First-principles data

At the HSE06 level, p-type carriers in KHoS2 (potassium holmium sulfide) [R-3m] shows a thermoelectric power at 600 K and a carrier density of 1e+18 cm⁻³ of 650 μV/K, a thermoelectric power at 600 K and a carrier density of 1e+19 cm⁻³ of 452 μV/K, a thermoelectric power at 600 K and a carrier density of 1e+20 cm⁻³ of 258 μV/K and a thermoelectric power at 600 K and a carrier density of 1e+21 cm⁻³ of 94 μV/K.